First-principles data

PET-OMat-S (machine-learned potential) predicts that Pt₆Ni₅Si (platinum nickel silicide) (space group Cmmm) has a lowest optical phonon at the zone centre (negative if imaginary) of 67.14 cm⁻¹.
GGA-PBEsol predicts that SbCr₂AlO₆ (space group R3) has an elastic constant C33 of 231.8 GPa, an elastic constant C44 of 91.46 GPa, a largest spin moment on one atom of 2.541 μB, a Poisson's ratio (Hill average) of 0.322, a longitudinal speed of sound in a polycrystal of 7.307 km/s and a transverse speed of sound in a polycrystal of 3.741 km/s.
GFN1-xTB (tight binding) gives GeSi5 (space group C222) (+1.5% biaxial strain in the (001) plane) a calculated smallest direct gap of 0.341 eV.
PET-OMat-S (machine-learned potential) gives LiNbRuSi (lithium niobium ruthenium silicide) (space group F4̄3m) a bulk modulus of 175 GPa.
GGA-PBEsol predicts that Na₂ThP₂ (sodium thorium phosphide) (space group P3̄m1) has an elastic constant C33 of 60.77 GPa, an elastic constant C44 of 30.25 GPa, a Poisson's ratio (Hill average) of 0.240, a longitudinal speed of sound in a polycrystal of 4.409 km/s, a transverse speed of sound in a polycrystal of 2.580 km/s and an elastic Debye temperature of 295.1 K.
vdW-DF-cx predicts that Rb4IrS4 (space group C2/m) (remark: not the ground state) has a density of states within about 0.2 eV of the Fermi level of 0.546 states/eV per atom, a spin polarisation near the Fermi level of -60.00 % and a largest spin moment on one atom of 1.128 μB.
WC predicts that zinc-blende beryllium selenide (space group F4̄3m) (-1% biaxial strain in the (111) plane) has a hole mass (harmonic mean over directions) of 0.354 m_e, an energy relative to the unstrained cell of 2.029 meV/atom and a mean in-plane stress, positive in tension of -1.982 GPa.
PET-OMat-S (machine-learned potential) predicts that intermetallic Fe₅Co₄Pt (space group P4/mmm) (+3.6% uniaxial strain along [001]) has a volume of 12.1 Å³/atom.
r²SCAN predicts that intermetallic Hf₃Pt₂PdAl₃ (space group P6̄2m) has an energy of formation of -1.00 eV/atom.
LDA+SOC gives ScZr8 (space group P6/mmm) a density of states within about 0.2 eV of the Fermi level of 0.772 states/eV per atom.
LDA predicts that ordered Hf₀.₅Zr₀.₅Se₃ (space group Pm) (on the lattice of HfZrS6) has a density of states within about 0.2 eV of the Fermi level of 0.203 states/eV per atom.
GGA-PBEsol gives intermetallic MnPd (space group P4/mmm) (+0.75% uniaxial strain along [001]) a net moment of 0.00 μB/atom.
BEEF-vdW predicts that intermetallic PtHg₅ (space group P6̄2m) has a density of states within about 0.2 eV of the Fermi level of 0.429 states/eV per atom.
optB86b-vdW predicts that Fe3Co4Si (space group I4/mmm) has a net moment of 1.68 μB/atom.
GGA-PBEsol gives CsRbNaAs (space group P63mc) (at 1 GPa) (remark: doubtful: two programs disagree under PBEsol) a hole mass (harmonic mean over directions) of 2.983 m_e.
r2SCAN+D3(BJ) predicts that Nb₂W₂S₇Se (space group P3m1) (+5.4% shear strain between [1-100] and [0001]) has a mean distance to the nearest neighbour of 2.445 Å, a shortest distance from Se to its first shell of neighbours of 2.570 Å and a longest distance from Se to its first shell of neighbours of 2.574 Å.
r²SCAN gives intermetallic TaNb₂Ru₈Co (space group Cm) (-0.5% biaxial strain in the (001) plane) a longest distance from Ru to its first shell of neighbours of 2.781 Å and a strain normal to the (001) plane of 0.336 %.
r2SCAN+D3(BJ) predicts that C5H12N2S (space group P21/c) (remark: doubtful: two programs disagree under rVV10) has a lattice constant c of 8.143 Å.
r2SCAN+rVV10 gives rhenium hexachloride (ReCl₆) (space group P3̄1m) a net moment of 0.14 μB/atom.
WC predicts that Fe2WCSn (space group P4/mmm) (on the lattice of Fe2CrCSn) has a calculated band gap of 0.00 eV.
HSE gives C₄H₁₄I₂CoN₂O₆ (space group P2₁/c) an energy of formation of -0.74 eV/atom.
r2SCAN+D3(BJ) gives C₄H₈N₂O₂S (space group P1̄) an energy of formation of -0.19 eV/atom.
GGA-PBEsol gives intermetallic VNi₅Cu₂ (space group I4/mmm) (+2.4% biaxial strain in the (001) plane) a volume of 10.9 Å³/atom.
GGA-PBEsol gives K₂HgSe₂ (potassium mercury selenide) (space group C2/m) (remark: without LO-TO splitting) a top optical phonon of 259 cm-1.
MACE-MPA-0+D3(BJ) (machine-learned potential) gives ScHSSe (space group Cmc2₁) an energy of formation of -1.22 eV/atom.
GGA-PBEsol predicts that Pt3Sn (space group Fm-3m) has a density of states within about 0.2 eV of the Fermi level of 0.468 states/eV per atom and a mean Fermi velocity of 7.485 10⁵ m/s.
PET-OMat-S (machine-learned potential) gives TiCr₂VC₂ (titanium chromium vanadium carbide) (space group P6₃/mmc) an energy of formation of -0.26 eV/atom.
MACE-MPA-0 (machine-learned potential) predicts that intermetallic V₂Mn₃CoPb₂ (space group R3m) has a volume of 15.1 Å³/atom.
HSE predicts that intermetallic RbCd₄Bi₃ (space group P4/mmm) (remark: doubtful: it includes the strain energy of another functional's geometry) has an energy of formation of -0.17 eV/atom.
LDA gives titanium orthosilicate (TiSiO₄) (space group Cmmm) a lowest optical phonon at the zone centre (negative if imaginary) of 107.8 cm⁻¹.
SevenNet-0 (machine-learned potential) gives intermetallic RuFeCu₄ (space group Pmmm) (remark: without LO-TO splitting) a top optical phonon of 243 cm-1.
PET-OMat-S (machine-learned potential) gives lithium metaarsenite (LiAsO₂) (space group P4/nmm) (remark: doubtful: it relaxed to a cell whose proportions differ from the given one's by over 8%) a volume of 12.3 Å³/atom.